Computed values

Na–K pair (neutral atoms, isolated), lowest potential curve found, separated-atom asymptote set to zero; scalar-relativistic CCSD(T) (remark: not checked against measurements); interaction energy ΔE$_{int}$ at 0.125 Å 10552.2 eV; interaction energy ΔE$_{int}$ at 0.15 Å 7733.5 eV; interaction energy ΔE$_{int}$ at 0.2 Å 4492.1 eV; interaction energy ΔE$_{int}$ at 0.25 Å 2819.7 eV; interaction energy ΔE$_{int}$ at 0.3 Å 1895.0 eV; interaction energy ΔE$_{int}$ at 0.35 Å 1351.6 eV
Al–K pair (neutral atoms, isolated), lowest potential curve found, separated-atom asymptote set to zero; scalar-relativistic PBE0 (remark: not checked against measurements); interaction energy ΔE$_{int}$ at 2.6 Å 0.044 eV; interaction energy ΔE$_{int}$ at 2.8 Å -0.319 eV